crystal  symmetry  functional  effective density of states in the valence band at 300 K [cm⁻³]  spacing between the uppermost valence band and the next one of like spin [eV]  absolute VBM↑–VBM↓ separation [eV]
LaBePuN3  P-1  DFT-r2SCAN  6.4e+20  0.00  0.86